At the r2SCAN+rVV10 level, La-doped m-HfO2 (P21/c), 6.25 cat% La, with 1.56% compensating O vacancies (clamped to the polar phase's (001) plane at -3% biaxial strain, in its own lowest orientation, one quasi-random Hf30La2O63 cell) shows an average AIM (Bader) charge of Hf of 2.71 e and an average AIM (Bader) charge of O of -1.35 e.